With GGA-PBEsol, we obtain for Nb2GeO6 [C2/c] a heat of formation of -2.44 eV atom⁻¹.